Computed values

compound	symmetry	expt.	method	remark	energy of formation [eV/atom]
zinc germanium nitride	R-3m, no. 166	-	DFT (PBEsol)	-	0.1
HfSiC2	P3m1, no. 156	-	AM05	-	0.0
ScAlN2	P-4m2	-	DFT (r2SCAN)	-	-1.6
barium calcium nitride Ba2CaN2	I4/mmm, no. 139	-	DFT (r2SCAN)	doubtful	-0.4
lanthanum platinum borocarbide	I4/mmm, no. 139	-	DFT (PBEsol)	-	-0.7
titanium niobium boride TiNbB	P3m1, no. 156	-	PET-MAD-S 1.6 (machine-learned potential)	-	-0.3
zirconium molybdenum carbide Zr2MoC	P6_3/mmc, no. 194	-	PET-OMat-S (machine-learned potential)	-	-0.2
Ti-Ta compound TiTa2	Cmcm, no. 63	-	PET-OMAD-S (machine-learned potential)	-	0.1
strontium lead oxide Sr2PbO3	Immm, no. 71	-	DFT (PBE)	doubtful: it includes the strain energy of another functional's geometry	-1.9
InB2N2P	P3m1, no. 156	-	PET-OMat-S (machine-learned potential)	-	-0.1
Re-Pt compound RePt	Pmma, no. 51	-	DFT (PBEsol)	-	-0.1
tantalum scandium sulfide TaScS2	P-6m2, no. 187	-	DFT (PBEsol)	-	-1.1
Cd-In compound CdIn2	Fm-3m, no. 225	-	PET-OMat-S (machine-learned potential)	-	0.1
lanthanum nickel borocarbide	I4/mmm, no. 139	-	DFT (r2SCAN)	-	-0.5
tungsten titanium carbide WTiC	I-4m2, no. 119	-	PET-OMAD-S (machine-learned potential)	-	-0.4
indium antimonide	-	formation enthalpy = -30.5 kJ/mol (zincblende, 300 K)	DFT (PBE)	-	-0.1
aluminum indium nitride AlInN2	R-3m, no. 166	-	PET-OMat-S (machine-learned potential)	-	-0.4
Ga2BP3	P3m1	-	DFT (PBEsol)	-	-0.2
tantalum ruthenium nitride TaRuN	P4/nmm, no. 129	-	DFT (r2SCAN)	-	-0.7
pyrite iron(II) disulfide	Pa-3, no. 205	formation enthalpy = -178.2 kJ/mol (pyrite, 298 K)	DFT (PBEsol)	-	-0.7
hafnium nickel germanide HfNiGe	F-43m, no. 216	-	WC	-	-0.8
TaSiC2	P-4m2	-	optB88-vdW	doubtful: it includes the strain energy of another functional's geometry	-0.1
W7Mo	P-4m2	-	DFT (PBE)	-	0.1
ZrSiC2	P3m1	-	MACE-MPA-0 (machine-learned potential)	-	0.0
V3HfCN3	P4mm	-	DFT (r2SCAN)	doubtful: it includes the strain energy of another functional's geometry	-1.2
Mg6SbAs3	Cm, no. 8	-	DFT-LDA	-	-0.6
lanthanum lead telluride LaPb3Te4	Pm-3m, no. 221	-	DFT-LDA	-	-0.6
zirconium ruthenium nitride Zr2RuN	P6_3/mmc, no. 194	-	DFT (PBEsol)	-	-1.0
scandium gallium carbide Sc2GaC2	I4/mmm, no. 139	-	r2SCAN+rVV10	-	-0.6
Nb-Co-Al compound NbCo2Al	P4/mmm, no. 123	-	DFT (r2SCAN)	-	-0.3
barium zinc nitride Ba2ZnN2	I4/mmm, no. 139	-	DFT (PBEsol)	-	-0.5
molybdenum zirconium nitride MoZr3N4	P-6m2, no. 187	-	DFT (r2SCAN)	-	-1.4